| crystal | system | method | remark | heat of sublimation at 298 K [kJ mol⁻¹] |
|---|---|---|---|---|
| solid C9H27B3N6 (SMILES CN(C)B1N(C)B(N(C)C)N(C)B(N(C)C)N1C) | crystal of discrete molecules packed in P-1, 2 f.u. in the primitive cell | r2SCAN+rVV10//rev-vdW-DF2 | the same calculation in rev-vdW-DF2 missed its lab check on differences between like compounds | 120.2 |
| solid Mo(dmamp)2(NtBu)2 | P-1 molecular solid, 2 f.u. in each primitive cell, hypothetical packing borrowed from the analogous tungsten compound | r2SCAN-D4//rev-vdW-DF2 | the same calculation in rev-vdW-DF2 missed its lab check on differences between like compounds | 109.1 |
| solid Tm(C2H12B2N)3(thf) (C2H12B2N has SMILES [BH3-][N+]([BH3-])(C)C) | crystal of discrete molecules packed in P21/c, 4 f.u. in the primitive cell | PBE0-D4//rev-vdW-DF2 | the same calculation in rev-vdW-DF2 missed its lab check on differences between like compounds | 124.5 |
| solid Fe(tmeda)(hfac)2 | crystal of discrete molecules packed in C2/c, 2 f.u. in the primitive cell | r2SCAN+rVV10//rev-vdW-DF2 | the same calculation in rev-vdW-DF2 missed its lab check on differences between like compounds | 141.2 |
| solid Ga(CH2SiMe3)3 (CH2SiMe3 has SMILES C[Si](C)(C)[CH2-]) | molecular crystal, space group P-1, 2 formula units per primitive cell, hypothetical packing copied from the In analogue | rev-vdW-DF2 | this method missed its lab check on differences between like compounds; this functional's sublimation energies depend on the pseudopotentials | 104.1 |